First-principles data

Q: What does B2GP-PLYP-D3(BJ)//ωB97X-D3(BJ) give for the gas-phase dissociation NbO(OMe)2 → NbO(OMe) + OCH3 (remark: not checked against measurements)?
A: The BDE(0 K) is 4.99 eV.

Task: estimate the r2SCAN+rVV10//rev-vdW-DF2 result for the fragmentation of surface-bound Mo((CH₃)₃CNH)(NH₂) into Mo(NH₂) and (CH₃)₃CNH adsorbates on Mo/N-terminated beta-Mo₂N(001) (remark: this method puts whole depositions too far uphill; the program warned about an electronic state).
Answer: reaction energy with each species adsorbed separately 0.79 eV

Q: What does r2SCAN+rVV10 give for the band of the bend of SiH bonded to two Si (mixed with the bend of H bonded to two Si; the lower in wavenumber of 2 such; one mode per cell) at the reacting site after the step H* + H* → H2(g) (with both atoms from the first of two neighbouring top atoms that aren't dimerised (SiH-H and SiH-H); each site atom also has an outer H) on (2×1) phase of H-covered Si(001) (cell area 2.4 nm²) (remark: the product may have lower forms)?
A: The harmonic wavenumber is 477 1/cm and the ω_harm (D in place of H) is 339 1/cm.

Q: What does r2SCAN + Landauer transport give for S at the Σ13 (320)[001] symmetric tilt grain boundary in fcc Cu (substituting for Cu, 4.34 solute atoms per nm²) (remark: this method missed its lab check on pure metals' clean boundaries; the solute changed the boundary's structure; may not be converged)?
A: The solute contribution to the specific grain boundary resistance is 0.589 fΩ m², the RA product is 0.706 fΩ m², the mean electron reflectance is 45.1 % and the Landauer G/A is 0.6396 ×10¹⁵ S/m².

Task: estimate the ωB97M-V/SMD//B3LYP-D4 result for H₃O⁺-mediated hydrolysis of the Si–C bond of the SiC or SiCO model cluster Si(CH₂SiH₃)₂(OH)-CH₂SiH₃ in water (reactants plus 3 explicit H2O, etchant conc. 1 M, dissociative mechanism) (remark: this method missed its lab check; in ωB97M-V/SMD it lies below a neighboring minimum, so is no barrier from that side; probably too high, as the hydronium must stay beside the bond).
Answer: Gibbs energy at 25 °C of the second transition state, where the Si–C bond is cleaved and hydrogen is transferred, referenced to infinitely separated reactants 127.9 kJ mol⁻¹ and Gibbs energy ΔG of transition state 3 (hydrogen transfer step) with respect to infinitely separated reactants at 25 °C 115.8 kJ mol⁻¹

Q: What does r2SCAN+rVV10 on rescaled rev-vdW-DF2 geometries give for an adatom of oxygen on the CoSi(100) surface terminated by a mixed cobalt–silicon layer (1.3 O/nm², most stable site) (remark: the same calculation in rev-vdW-DF2 missed its lab check on pure metals; the slab may have a lower magnetic state; the clean slab may be magnetic)?
A: The O adsorption energy E_ads referenced to gas-phase H₂O minus H₂ (negative values are exothermic) is -0.49 eV.

Q: What does PBEsol give for Mg-Si co-doped wurtzite AlN with 25% Mg and 25% Si on the cation sites (zero external stress, random alloy modelled by one Al₂₄Mg₁₂Si₁₂N₄₈ SQS)?
A: The open-circuit LA velocity along c, vL^D is 10.30 km/s.

Q: What does PBEsol give for Co substituting for Al at the Σ3 (112)[1-10] symmetric tilt grain boundary in CsCl-type NiAl (1.24 solute atoms per nm²)?
A: The local magnetic moment on the Co solute is 1.23 μ_B.

Task: estimate the HSE06 (relaxed in HSE06) result for amorphous indium gallium oxide (3:1 In:Ga) with one O replaced by N (O site with O–In bonds of 2.06, 2.07 and 2.10 Å before defect formation, εF at the CBM, μ = ½E(N₂) and ½E(O₂)) (remark: a learned potential made the glass; not checked against measurements, and a related check on crystals missed; one site in one model).
Answer: E_form, charge state +1 5.10 eV, E_form, charge state 0 4.63 eV and E_form, charge state -1 4.86 eV

Q: What does rev-vdW-DF2 give for a pseudomorphically strained Al thin film on an adsorbate-free TiN(100) substrate (remark: the same calculation in r2SCAN+rVV10 missed its lab check on wetting)?
A: The film growth energy per atom for ML 1 with unstrained bulk metal as the reference (negative sign = wetting) is 0.09 eV, the per-atom energy of added monolayer 2 with the unstrained bulk metal as zero is 0.11 eV, the per-atom energy of added monolayer 3 with the unstrained bulk metal as zero is 0.16 eV, the surface energy change Δγ at 1 ML, with the film metal referenced to its bulk is 0.17 J/m2 and the energy released per atom on forming the first monolayer from free gas-phase atoms (positive if exothermic) is 3.25 eV.

Task: estimate the HSE06 on r2SCAN geometries result for SiC (P6₃mc, #186) (polytype 4H, laterally constrained uniaxial deformation normal to (101̄0)) (remark: not checked against measurements).
Answer: theoretical strength in uniaxial strain estimated at the r2SCAN peak-stress strain 55.0 GPa

Task: estimate the HSE06 on r2SCAN geometries result for an O atom (bonded to 2 In, 1 Ga and 1 Zn; 3.73 Å from the defect) at an O vacancy holding two H (charge +2; as one H on metal and a hydroxyl; the missing O was bonded to 2 Ga and 2 Zn; nearest metals Ga at 1.8 Å, Ga at 1.9 Å, Zn at 2.6 Å, Zn at 3.4 Å and Zn at 3.6 Å) in amorphous InGaZnO4 of low density (5.24 g/cm³) (remark: such values missed their lab check; a learned potential made the glass; includes a lasting rearrangement of the glass).
Answer: ¹⁷O NMR quadrupolar coupling parameter C_Q -2.11 MHz

Task: estimate the HSE06 result for Mo on In's site in bixbyite In2O3 (Ia-3) (in its lowest form at each charge) (remark: not checked against measurements).
Answer: charge-state +1 relaxation volume, Fermi level pinned to the valence band edge -4.2 Å3 and relaxation volume ΔV_rel of the +1 charge state, Fermi energy at the conduction band edge 1.8 Å3

Task: estimate the ωB97X-D3(BJ) result for an intermediate in the gas-phase ligand metathesis TiBr₄ + AlI₃ → TiBr₃I + AlBrI₂ (singlet spin state, old bonds retained alongside the new).
Answer: distance between the Ti and Br atoms whose bond is broken in the reaction 2.63 Å, Ti-Br Mayer bond order (bond broken by the reaction) 0.62, distance between the Al and I atoms whose bond is broken in the reaction 2.58 Å, Al-I Mayer bond order (bond broken by the reaction) 0.72, Ti–I separation for the bond created by the reaction 2.73 Å and bond order (Mayer) of the Ti–I bond formed on going from reactants to products 0.79

Task: estimate the rev-vdW-DF2 result for C2H6 adsorbed on Al-terminated γ-TiAl(110) (remark: this method missed its lab check on binding energies).
Answer: harmonic Gibbs free energy of adsorption at 10 Pa and 200 °C 0.75 eV, harmonic Gibbs free energy of adsorption at 10 Pa and 300 °C 0.93 eV and harmonic Gibbs free energy of adsorption at 10 Pa and 400 °C 1.11 eV

Q: What does HSE06 give for Ba3Al2Sn2 (Immm) (r2SCAN structure, axes a < b < c)?
A: The ballistic-limit conductance per cross-sectional area, current crossing the (111) plane is 0.178 ×10¹⁵ S/m².

Task: estimate the B2GP-PLYP-D3(BJ)//ωB97X-D3(BJ) result for the gas-phase dissociative electron attachment e⁻ + SiFCl2Br → SiFCl2⁻ + Br (remark: not checked against measurements).
Answer: thermodynamic energy threshold E_thr at 0 K 1.26 eV

Task: estimate the RPBE on PBEsol geometries result for Al on Rh's site at the 1/2⟨110⟩ 60° dislocation in Rh (Fm3̄m, #225) (Burgers vector b = 1/2⟨110⟩, ξ = ⟨110⟩, glide on (111), linear defect density of 1 per 8.0 Å) (remark: the same calculation in r2SCAN missed its lab check in other metals).
Answer: segregation energy to the dislocation, sign chosen so that positive means attraction 0.18 eV

Task: estimate the rev-vdW-DF2//r2SCAN+rVV10 result for MoF6 adsorbed on a full inhibitor layer of butanal (bound by butanal → C4H7O* + ½ H2; 5.6 per nm²), less one molecule per cell, on bare TiN(100) surface (1.78 nm² supercell) (remark: not checked against measurements).
Answer: energy of molecular adsorption, with negative values meaning bound -2.74 eV

Q: What does r2SCAN+rVV10//rev-vdW-DF2 give for the elementary step N₂O* + * → N₂* + O* on Ru(0001) (remark: not checked against measurements)?
A: The reaction energy with each species adsorbed separately is -2.99 eV.

Task: estimate the harmonic transition-state theory on r2SCAN+rVV10//rev-vdW-DF2 result for SiHI₂* → SiI₂* + H* on Ni/Si-terminated NiSi(111) (remark: the same calculation in rev-vdW-DF2 missed its lab check on barriers; the surface itself rearranges; no saddle, as the path falls straight to the products).
Answer: lg(k_fwd/s⁻¹) at 200 °C 12.9, lg(k_fwd/s⁻¹) at 300 °C 13.0 and lg(k_fwd/s⁻¹) at 400 °C 13.0

Q: What does r2SCAN+rVV10 give for NH₂ at the clean hexagonal La₂O₃(0001) surface (molecular adsorption, coverage 0.83 nm⁻²)?
A: The surface deformation energy is 0.07 eV, the adsorbate distortion energy is 0.01 eV, the interaction energy between the deformed adsorbate and the deformed surface is -0.75 eV, the nonlocal correlation contribution to the adsorption energy (dispersion) is -0.10 eV, the ΔZPE_ads is 0.10 eV and the highest harmonic vibrational frequency of the adsorbate is 3518 1/cm.

Q: What does PBEsol on r2SCAN geometries give for dissolved Ag in Zr (P6₃/mmc, #194) (remark: the same calculation in r2SCAN missed its lab check on differences between solutes)?
A: The activation energy for vacancy-mediated diffusion at equilibrium, referenced to the most stable site is 2.95 eV.

Q: What does LDA give for perovskite BaZrO3 with 4 Ca for Ba in 8 formula units (one quasi-random cell, stress-free) (remark: not checked against measurements; the perovskite cell's tilts and polarity may come from its cation order)?
A: The formation energy relative to 0.5 perovskite BaZrO₃ + 0.5 perovskite CaZrO₃ is 180.9 meV per formula unit.

Task: estimate the r2SCAN+rVV10 result for Lu-doped wurtzite Ga₀.₇₅Sc₀.₂₅N with Lu on 12.5% of cation sites (zero stress, one Ga₃₀Sc₁₂Lu₆N₄₈ SQS supercell, coherent switching path through the planar layered-hexagonal structure).
Answer: cell volume per cation at the saddle point 24.19 Å3, saddle-point c/a ratio 1.319 and calculated Eg (at the transition state) 1.82 eV

Q: What does ωB97M(2)//PBE0-D3(BJ) give for the gas-phase reaction SiH3(NHiPr) → SiH2 + iPrNH2 (remark: not checked against measurements)?
A: The reaction enthalpy change, ΔH_rxn (298 K) is 273.7 kJ mol⁻¹.

Q: What does rev-vdW-DF2 give for CHNH2 adsorbed on Al-terminated θ-CuAl2(001) (remark: this method missed its lab check)?
A: The formation energy referenced to gas-phase CH₄, NH₃ and H₂ is 0.32 eV.

Q: What does r2SCAN give for interstitial H in amorphous In-Ga-Zn oxide (In:Ga:Zn = 10:1:1) (mean over samples) (remark: a learned potential made the glass; the activation energy is too high, to judge by measurements)?
A: The minimax barrier for long-range diffusion starting at the lowest-energy site, charge state +1 is 1.43 eV.

Task: estimate the transition-state theory on ωB97M-V//r2SCAN+rVV10 result for the reaction [C2H3O2]* + Ru(EtCp)2 → EtCp* + [C2H3O2]Ru(EtCp) (Ru(EtCp)2 = bis(ethylcyclopentadienyl)ruthenium) at a full inhibitor layer of acetic acid (bound by AcOH + OH* → C2H3O2* + H2O; 0.7 per nm²) on methylated amorphous SiO2 (a model of SiOCH), with 2.8 Si-CH3 and 1.4 OH per nm² (1.45 nm² cell, gas at 10 Pa) (remark: not checked against measurements; a higher saddle may lie on the way; from a constrained structure, not a true saddle; one patch of a glass that a learned potential made; the slab may have a lower form; with estimated vibrations).
Answer: lg(k/s⁻¹) for the reaction starting from the adsorbed state, 250 °C -18.1

Task: estimate the r2SCAN on r2SCAN+rVV10 geometries result for a free-standing (111) film of 5 cation layers cut from cubic (Fm-3m) HfO2 (at -1.5% biaxial strain, bare, held to its symmetry) (remark: not checked against measurements; keeps its phase only while its symmetry is held).
Answer: surface energy σ (mean of both faces, relative to the equally strained crystal) 0.93 J/m2, excess energy over the strain-free bulk monoclinic polymorph (P21/c) 501.8 meV per cation and abs(E_vac(top face) − E_vac(bottom face)) 0.00 eV

Q: What does transition-state theory on r2SCAN+rVV10 give for the reaction OH* + Hacac → acac* + H2O (Hacac = acetylacetone (enol)) on amorphous MoO₃ with an OH density of 4.1 nm⁻², as a model of native Mo oxide (in-plane cell area 1.46 nm², pressure of the gas 10 Pa) (remark: this method missed its lab check on sticking probabilities; a structure isn't fully relaxed; an upper limit; one patch of a glass that a learned potential made)?
A: The base-10 logarithm of the per-site net rate in s⁻¹ at 150 °C, assuming no competing reactions is 4.0, the base-10 logarithm of the per-site net rate in s⁻¹ at 250 °C, assuming no competing reactions is 3.4, the base-10 logarithm of the per-site net rate in s⁻¹ at 350 °C, assuming no competing reactions is 2.8 and the base-10 logarithm of the per-site net rate in s⁻¹ at 450 °C, assuming no competing reactions is 2.2.

Q: What does RPBE//rev-vdW-DF2 give for CH₂NH(ads) → CH₂N(ads) + H(ads) on Ni-terminated δ-Ni₂Si(100) (axes b < a < c)?
A: The reaction barrier measured from the adsorbed reactant is 1.38 eV and the apparent activation barrier, referenced to the gas-phase reactant is 0.57 eV.